First-principles data

At the GW (G0W0@PBE) level, Cd2SSe [P-4m2] (uniaxial [100] strain of +2%) shows a theoretical minimum direct band gap of 1.238 eV.

According to DFT-PBE, Pb2TiHfO6 [P4/mmm] has a theoretical minimum direct band gap of 2.292 eV.

According to DFT-PBEsol, a free-standing 2D crystal of silicon phosphide (SiP) (fixed GeP cell) has a theoretical minimum direct band gap of 1.580 eV.

Measurements on unstrained TiO2 (anatase, I41/amd) find a smallest direct gap of 3.5 eV. According to r²SCAN+rVV10, titanium dioxide (TiO2) [P21/c] (fixed ZrO2 cell) has a theoretical minimum direct band gap of 2.939 eV.

At the DFT (LDA) level, YSc3AlN5 [Cm] (+0.5% (010) biaxial strain) shows a theoretical minimum direct band gap of 0.801 eV.

When CdAl2S4 (tetragonal, I-4) is measured, the band gap is 4.2 eV (approximate). According to PBEsol+D3, spinel CdAl2S4 [Fd-3m] has a theoretical minimum direct band gap of 2.499 eV.

According to HSE06@PBE, GaAl3Sb2As2 [Pm] (uniaxial [010] strain of +2%) has a theoretical minimum direct band gap of 0.911 eV.

According to GLLB-SC, Li2TaVO6 [R3] (uniaxial [0001] strain of +1%) has a theoretical minimum direct band gap of 3.973 eV.